Calculated properties

Task: estimate the r2SCAN meta-GGA result for tetragonal ZrHg₂Sb in I4̄m2 (-0.8% biaxial strain in the (001) plane).
Answer: cell volume per atom 22.3 Å^3/atom

Task: estimate the PET-OMat-S (machine-learned potential) result for rhombohedral PtCo₂Ni₂Al₅ in R3m.
Answer: bulk modulus K 164 GPa